Computed values

We ran HSE on a (001)-oriented surface of BaO₄W (space group P2₁/m) (14.6 Å film) and found that its surface energy σ is 0.37 J/m^2. When a (0001)-oriented surface of AlFe₂ (space group P3̄m1) (10.2 Å film) is calculated with GGA-PBEsol, the surface energy σ is 2.92 J/m^2. We ran vdW-DF-C09 on a (110)-oriented surface of Co₄Ni (space group I4/m) (3.9 Å film) (remark: doubtful: it includes the strain energy of another functional's geometry) and found that its surface energy σ is 3.67 J/m^2. When the (10-10) surface of Rb2KRhCl6 (space group P-3m1) (12.1 Å film) is calculated with rev-vdW-DF2, the surface energy σ is 0.17 J/m^2. When a (001)-oriented surface of scheelite LuNbO₄ (10.7 Å film) is calculated with rev-vdW-DF2 (remark: doubtful: it includes the strain energy of another functional's geometry), the surface energy σ is 1.06 J/m^2. We ran BEEF-vdW on a (010)-oriented surface of BaCu₂Te₂ (space group Pnma) (8.8 Å film) (remark: doubtful: it includes the strain energy of another functional's geometry) and found that its surface energy σ is 0.41 J/m^2. When the (100) surface of GaAl4AsSb4 (space group Imm2) (6.4 Å film) is calculated with r²SCAN+SOC (remark: doubtful: it includes the strain energy of another functional's geometry), the surface energy σ is 0.68 J/m^2. When a (110)-oriented surface of CuIn₂La (space group Cmcm) (8.3 Å film) is calculated with PET-OMat-S (machine-learned potential), the surface energy σ is 0.88 J/m^2. We ran r²SCAN+D3(BJ)-ATM on a (110)-oriented surface of CaHf₂N₄Sc (space group Imma) (11.4 Å film) and found that its surface energy σ is 1.49 J/m^2. When a (100)-oriented surface of CuPt₂Y (space group I4/mmm) (4.1 Å film) is calculated with r²SCAN+SOC, the surface energy σ is 1.56 J/m^2. When a (110)-oriented surface of MoNb₂W (space group P4/mmm) (6.8 Å film) is calculated with r²SCAN, the surface energy σ is 2.93 J/m^2. When a (100)-oriented surface of Mn₄Si₂Y (space group Cmmm) (9.6 Å film) is calculated with LDA (remark: doubtful: it includes the strain energy of another functional's geometry), the surface energy σ is 2.81 J/m^2. We ran rev-vdW-DF2 on a (101)-oriented surface of VW (space group P4/nmm) (8.2 Å film) (remark: doubtful: it includes the strain energy of another functional's geometry) and found that its surface energy σ is 3.42 J/m^2. When a (010)-oriented surface of Ga₂MgRu (space group P2₁/c) (7.4 Å film) is calculated with LDA (remark: doubtful: it includes the strain energy of another functional's geometry), the surface energy σ is 1.83 J/m^2. When a (010)-oriented surface of I₅K₃Na₂ (space group Immm) (3.4 Å film) is calculated with SevenNet-l3i5 (machine-learned potential), the surface energy σ is 0.08 J/m^2. We ran r²SCAN+SOC on a (112̄0)-oriented surface of C₃Hf₂Ta₂ (space group R3m) (8.0 Å film) (remark: doubtful: it includes the strain energy of another functional's geometry) and found that its surface energy σ is 3.31 J/m^2. We ran AM05 on the (10-10) surface of Ti3In3Al2 (space group P-62m) (6.4 Å film) (remark: doubtful: it includes the strain energy of another functional's geometry) and found that its surface energy σ is 1.58 J/m^2. When a (100)-oriented surface of Hg₂STe₂Zn (space group I4̄m2) (6.5 Å film) is calculated with GGA-PBEsol, the surface energy σ is 0.25 J/m^2. We ran vdW-DF-cx on a (110)-oriented surface of Heusler AlAu₂Sc (4.6 Å film) (remark: doubtful: it includes the strain energy of another functional's geometry) and found that its surface energy σ is 1.57 J/m^2. We ran r²SCAN on the (010) surface of Sc6Zn5Sn (space group Cmmm) (21.3 Å film) and found that its surface energy σ is 1.51 J/m^2. When a (100)-oriented surface of BiHfMg (space group P4/nmm) (10.8 Å film) is calculated with r²SCAN, the surface energy σ is 1.13 J/m^2. We ran GGA-PBEsol on a (0001)-oriented surface of Bi₂Mg₃ (space group R3̄c) (17.2 Å film) and found that its surface energy σ is 0.40 J/m^2. We ran r²SCAN+rVV10 on the (001) surface of CaNi4Ge6 (space group I-42m) (8.7 Å film) and found that its surface energy σ is 0.90 J/m^2. When the (110) surface of MnFe2Ge (space group F-43m) (4.0 Å film) is calculated with r²SCAN, the surface energy σ is 1.55 J/m^2. We ran optB88-vdW on the (11-20) surface of Hf3NbAl2C2 (space group P3m1) (8.0 Å film) (remark: doubtful: it includes the strain energy of another functional's geometry) and found that its surface energy σ is 2.55 J/m^2. We ran SG4 on the (100) surface of Sr2AlO4 (space group I4/mmm) (9.4 Å film) (remark: doubtful: it includes the strain energy of another functional's geometry) and found that its surface energy σ is 1.01 J/m^2. When a (112̄0)-oriented surface of AuBrCa₂O₂ (space group R3̄m) (7.5 Å film) is calculated with r²SCAN, the surface energy σ is 0.75 J/m^2. When a (112̄0)-oriented surface of Be₂CaP₂ (space group P3̄m1) (9.3 Å film) is calculated with r²SCAN, the surface energy σ is 0.81 J/m^2. We ran PBEsol+D3 on the (010) surface of LiSrAs (space group Pnma) (4.5 Å film) (remark: doubtful: it includes the strain energy of another functional's geometry) and found that its surface energy σ is 1.00 J/m^2. When a (112̄0)-oriented surface of Cd₃Mg₂Te₅ (space group R3m) (6.9 Å film) is calculated with GGA-PBEsol, the surface energy σ is 0.33 J/m^2. When a (110)-oriented surface of MoTi₃ (space group Imma) (9.0 Å film) is calculated with GGA-PBEsol, the surface energy σ is 2.06 J/m^2. When a (101̄0)-oriented surface of Ge₂Hf₃SiTi₃ (space group P6̄2m) (18.1 Å film) is calculated with HSE (remark: doubtful: it includes the strain energy of another functional's geometry), the surface energy σ is 2.42 J/m^2.